First-principles data

crystal	symmetry	system	measured	method	remark	result
rhombohedral titanium vanadium oxide TiVO₃	R3̄	neutral interstitial vanadium, 40-atom cell, from the pure elements	-	PBE	not the ground state	formation energy 1.75 eV
PdAuSn8	C222	(010) surface, 17.3 Å film	-	vdW-DF-cx	-	work function 3.93 eV
3R-NbSe₂	-	-	-	PET-MAD-S 1.6 (machine-learned potential)	doubtful: it includes the strain energy of another functional's geometry	formation energy -0.96 eV/atom
rhombohedral MoS₂	-	isolated sheet, 4 layers	MoS2 (P63/mmc): electron affinity 4 eV	LDA	doubtful	electron affinity 4.74 eV
hexagonal hafnium sulfide Hf₂S	P6₃/mmc	(101̄0) surface plane, 5.9 Å film	-	PET-OMAD-S (machine-learned potential)	-	surface energy 1.99 J/m2
NaFeAs	P4/nmm	Co substituting for Fe, 1 in 8	-	rSCAN	-	density of states within about 0.4 eV of the Fermi level 0.455 states/eV per atom
orthorhombic osmium ruthenium boride OsRuB₄	Pmm2	(110) surface plane, 7.3 Å film	-	PBEsol	-	calculated band gap 0.00 eV
tetragonal hafnium cobalt nickel silicide HfCoNiSi₂	I4̄m2	As_Si, 1 in 10	-	r²SCAN+rVV10	-	density of states within about 0.4 eV of the Fermi level 0.397 states/eV per atom; spin polarisation near the Fermi level -1.70 %; net spin moment of the cell 5.799 μB; largest spin moment on one atom 0.874 μB